DFT results

Formula & Symmetry & Case & Method & Remark & Isotropic ¹⁷O hyperfine coupling a [MHz] & Axial ¹⁷O hyperfine coupling b (A∥ = a + 2b) [MHz] \\
\hline
alpha-quartz SiO2 & P3221 & Al on Si's site next to interstitial F, charge +1, spin 1/2, about C1 symmetry, nucleus: O with 1 Si at 1.62 Å and 1 Al at 1.69 Å, 2.63 Å from the atom with the most spin & r²SCAN on HSE06 geometries & a lower, rearranged state exists; HSE06, which gave the structure, may spread the hole too far; in a test radical the isotropic part was over 25% off the all-electron value & -26.9 & -40.1 \\
monoclinic HfO2 & P21/c & La on Hf's site next to a vacancy of O, charge -2, spin 1/2, on the O site with 3 Hf at a mean 2.08 Å, about C1 symmetry, nucleus: O with 4 Hf at 2.14 to 2.23 Å, 2.2 Å from the atom with the most spin & r²SCAN on HSE06 geometries & in a test radical the isotropic part was over 25% off the all-electron value & -6.30 & -4.12 \\